Computed values

Compound	Symmetry	System	Method	Remark	Result
a-GaZnO (Ga:Zn = 1:5)	-	Zn atom (bonded to 3 O and 1 H; to 4 O without the defect; 1.76 Å from the defect) at interstitial H (charge -1; as H on metal; nearest metals Zn at 1.7 Å, Zn at 1.8 Å, Zn at 2.6 Å, Zn at 3.3 Å and Zn at 3.3 Å)	r2SCAN	not checked against measurements; a learned potential made the glass; usually not the lowest form at this charge; without the cell's charged background, about 0.2 eV higher per unit of positive charge; with the core hole its sign may differ	Zn 1s XPS binding energy shift (initial-state approximation) referenced to the mean of all Zn sites in the defect-free film 0.24 eV; Zn 1s BE shift (initial state only, same atom, defective minus pristine) 0.33 eV
gas-phase reaction Hf(OMe)4(py) → Hf(OMe)4 + pyridine	-	py: pyridine	a collision-limit estimate on ωB97M(2)//PBE0-D3(BJ)	not checked against measurements	log10(k∞,max/s⁻¹) at 200 °C 10.7; log10(k∞,max/s⁻¹) at 300 °C 12.0; log10(k∞,max/s⁻¹) at 400 °C 12.9
organosilicate glass (SiCOH) with CH3/Si = 2/3 (Si₂₇C₁₈O₄₅H₅₄ model)	-	reaction Si-O + H2S → Si-SH + H-O of one molecule with one Si-O bond, at one 1.64 Å bond picked for a low product, with the attacked Si bonded to 3 O and 1 C, and the leaving O to 2 Si at an angle of 134° to the bond, in the product	r2SCAN+rVV10	the glass is a bond-switching model	Si–O distance (attacked atom to leaving atom) 4.02 angstrom; internuclear distance r between the attacked silicon and the sulfur of the attacking molecule 2.16 angstrom; distance between the attacking molecule's sulfur and the transferring hydrogen 2.52 angstrom; leaving O–transferred H separation 0.97 angstrom
isolated neutral Mg–Cu atom pair	-	lowest electronic state found, relative to the separate atoms	scalar-relativistic CCSD(T)	not checked against measurements	interatomic potential energy U(r) at r = 0.45 Å 938.6 eV; interatomic potential energy U(r) at r = 0.5 Å 689.7 eV; interatomic potential energy U(r) at r = 0.6 Å 396.2 eV; interatomic potential energy U(r) at r = 0.7 Å 241.6 eV; interatomic potential energy U(r) at r = 0.8 Å 147.2 eV; interatomic potential energy U(r) at r = 0.9 Å 88.34 eV
gaseous MoO2BrI	-	-	ωB97X-D3(BJ)	-	dipole moment 1.55 D
gas-phase dissociative ionization e⁻ + NiH(dmap) → Ni(dmap)⁺ + H + 2 e⁻	-	dmap: 1-dimethylamino-2-propoxo	PBE0-D3(BJ)//ωB97X-D3(BJ)	not checked against measurements	E_th (thermochemical, 0 K) 9.07 eV
an S vacancy near the interface of amorphous SiO2 on monolayer MoS2	-	1.5 Å into the monolayer MoS2 from interface 1	TASK	one site in one model; includes a wider rearrangement of the stack; a broken-symmetry spin state; the same calculation in HSE06 missed its lab check	energy separation from the monolayer MoS₂ VBM up to the (0/-1) transition level 1.44 eV
hexagonal Ni₃Sn	-	-	LAK	not checked against measurements	ρλ along the a axis at constant λ 19.4 ×10⁻¹⁶ Ω m²; (ρ₀λ)_c, constant mean free path 7.62 ×10⁻¹⁶ Ω m²; (ρ₀λ)_avg, average over transport directions, constant mean free path 12.8 ×10⁻¹⁶ Ω m²
amorphous InGaZnO₄ with a surface OH density of 6.9 nm⁻²	-	surface O atom (bonded to Ga and In, and to Ga of the adsorbate; 0.4 Å below the adsorbate-free surface's top heavy atom) beside the adsorbed product of the step O-GaMe2* + H2O → O-GaMe(OH)* + CH4 (earlier: GaMe3 binds at O-H and loses Me as CH4), coverage 0.86 per nm²	HSE06 ΔSCF on r2SCAN+rVV10 geometries	its lab check passed, but had no case like this; one small patch, and a learned potential made the glass; the surface is metastable, as it has a lower form; the product may have lower forms	O 1s XPS binding energy referred to the vacuum level of the surface before adsorption and calibrated to a single measured peak 535.02 eV; oxygen 1s core-electron binding energy shift (ΔCEBE) from the same level in the substrate 0.49 eV
the gas-phase reaction NiBr2 + NH3 → NiBr(NH2) + HBr	-	-	transition-state theory on ωB97M-V//PBE0-D3(BJ)	not checked against measurements; the saddle lies below the separated products; the barrier from the reactants' complex may be much higher	decadic logarithm of the rate per molecule (s⁻¹) at T = 200 °C with 100 Pa of the co-reactant -6.1; decadic logarithm of the rate per molecule (s⁻¹) at T = 300 °C with 100 Pa of the co-reactant -4.3; decadic logarithm of the rate per molecule (s⁻¹) at T = 400 °C with 100 Pa of the co-reactant -3.0
bare Co(0001)	-	reaction [C5H7O2]* + Hf(NMe2)4 → NMe2* + [C5H7O2]Hf(NMe2)3* (Hf(NMe2)4 = tetrakis(dimethylamido)hafnium) at a full inhibitor layer of acetylacetone (enol) (bound by Hacac → C5H7O2* + ½ H2; 2.7 per nm²), 1.47 nm² cell	rev-vdW-DF2//r2SCAN+rVV10	not checked against measurements; other bonds change too	final-state energy with products adsorbed, relative to reactants at infinite separation 0.91 eV
isolated neutral Ba–Os atom pair	-	lowest electronic state found, the interaction energy over the bare nuclei's repulsion	scalar-relativistic r2SCAN	not checked against measurements; lacks spin-orbit coupling, which matters here	Coulomb screening factor for atoms 2 Å apart -3.77e-05; Coulomb screening factor for atoms 2.2 Å apart -9.69e-05
the aqueous cleavage of the Si-O bond of Si(OH)3-OHf(OH)3 (a cluster model of a silicate of Hf) by water	-	3 further explicit waters, in pure water, an alternative to the lowest path found, associative path	ωB97M-V/C-PCM//B3LYP-D4	this method missed its lab check; the metal has fewer neighbors than in many solids, so may react far more easily than its film; the metal may hold too few waters; forms with a further bridge, which can be much lower, were left out	Gibbs free energy barrier at 25 °C (largest rise from the reactants or any preceding minimum) 93.0 kJ/mol
gas-phase ion-pair formation e⁻ + Te(NMe2)2 → Te(NMe2)⁺ + NMe2⁻ + e⁻	-	-	PBE0-D3(BJ)//ωB97X-D3(BJ)	not checked against measurements	E_th (thermochemical, 0 K) 8.73 eV
hydroxylated (-111) surface of monoclinic HfO₂ with 2.3 terminal OH/nm² and 2.3 bridging OH/nm²	-	band of the rock of CH2 bonded to C and S (mixed with the rock of CH3 bonded to C; one mode per cell) at the reacting site after the step OH* + EtSH → SEt* + H2O, 1.3 nm² cell	PBEsol	such values missed their lab check in r2SCAN+rVV10; the product may have lower forms	wave number (harmonic) 733 cm-1
untwisted (0°) InSe bilayer with AbbA BccB interlayer registry	-	at -4% biaxial strain, sites lettered from the bottom, anions in capitals	HSE06 on r2SCAN+rVV10 geometries	not checked against measurements	valence band edge E_v relative to the upper vacuum level (at fractional position 0.21 along the line from Γ to K) -6.430 eV; layer 1 character of the valence-band maximum (bottom layer = 1) 50 %; layer 2 character of the valence-band maximum (bottom layer = 1) 50 %; Γ-valley conduction band edge E_c relative to the vacuum level on the upper side -3.833 eV; layer-resolved CBM weight (layer 1, numbered bottom to top) 50 %; layer-resolved CBM weight (layer 2, numbered bottom to top) 50 %
cubic BAs	F-43m	Ta-on-B substitution	r2SCAN	-	minimum Ta–B interatomic distance in charge state -1 2.13 angstrom; off-center distance of the Ta dopant, charge state -1 2.01 angstrom; minimum Ta–B interatomic distance in charge state -2 2.11 angstrom; off-center distance of the Ta dopant, charge state -2 2.05 angstrom
aqueous half-reaction [Ni(OH)(H2O)5]²⁺ + H⁺ + e⁻ ⇌ [Ni(H2O)6]²⁺	-	-	r2SCAN-D4/SMD//B3LYP-D4 with no outer waters	the same calculation in ωB97M-V/SMD missed its lab check; the method's mean absolute error on like measurements is 0.26 V; a ligand is largely a radical, so the oxidation state is only formal	standard reduction potential E° versus the standard hydrogen electrode 2.30 V
gaseous SnMeI2	-	name: diiodo(methyl)tin	binary-encounter-Bethe (BEB) theory on Hartree-Fock orbitals with an ωB97M-V threshold	not checked against measurements	electron-impact total ionization cross section (TICS) at 70 eV 17.1 Å²; electron-impact total ionization cross section (TICS) at 100 eV 15.6 Å²; electron-impact total ionization cross section (TICS) at 200 eV 11.3 Å²; electron-impact total ionization cross section (TICS) at 500 eV 6.21 Å²; electron-impact total ionization cross section (TICS) at 1000 eV 3.66 Å²
hydroxylated hexagonal La₂O₃(0001) surface at a coverage of 10.0 OH nm⁻²	-	Hf atom (in Cl3Hf; bonded to 3 Cl, and to 3 O of the surface) of the adsorbed product of the step O-H* + HfCl4 → O-HfCl3* + HCl, coverage 0.83 per nm²	r2SCAN+rVV10	one of several forms of this termination; the surface is metastable, as it has a lower form; the product may have lower forms	Hf-Cl bond length (min) 2.46 angstrom; d_max(Hf–Cl) 2.50 angstrom; distance from Hf to the nearest surface O atom 1.95 angstrom; longest Hf–O bond length to the surface 2.17 angstrom; perpendicular height above the outermost heavy atom of the adsorbate-free substrate 0.9 angstrom
bulk NiO	Fm-3m	etch reaction NiO(s) + 2 CH3COOH(g) → Ni(CH3COO)2(g) + H2O(g)	ωB97M-V//r2SCAN+rVV10	only r2SCAN+rVV10 has a lab check's verdict; a structure isn't fully relaxed; another spin state is close in energy	ΔE_rxn per atom removed (overall reaction) 1.36 eV
gaseous AlMe(NiPr2)	-	name: (diisopropylamido)(methyl)aluminium	ωB97M-V//ωB97X-D3(BJ)	-	proportion of Al 3p character in the vertically ionised molecular orbital 38 %; proportion of Al 3s character in the vertically ionised molecular orbital 32 %; proportion of C 2p character in the vertically ionised molecular orbital 12 %; proportion of H 1s character in the vertically ionised molecular orbital 4 %; fraction of the vertically ionized orbital outside the occupied free-atom shells 6 %; root-mean-square orbital radius r_rms of the electron removed by vertical ionization 1.9 angstrom
isolated neutral Cu–Sb atom pair	-	lowest electronic state found, classical scattering by the repulsive part of the potential, by centre-of-mass energy	scalar-relativistic r2SCAN	not checked against measurements	diffusion cross section at 100 eV 4.35 Å²; diffusion cross section at 300 eV 2.82 Å²; diffusion cross section at 1000 eV 1.54 Å²; diffusion cross section at 3000 eV 0.817 Å²
bare β-Si3N4(0001)	-	C atom (bonded to 3 H and N; 2.0 Å above the adsorbate-free surface's top heavy atom) of intact adsorbed SiMe3(NMe2), coverage 0.67 per nm²	PBEsol ΔSCF on r2SCAN+rVV10 geometries	its lab check passed, but had no case like this; the surface is metastable, as it has a lower form; at best metastable, as a reacted form is lower	C 1s XPS binding energy referred to the vacuum level of the surface before adsorption and calibrated to a single measured peak 291.35 eV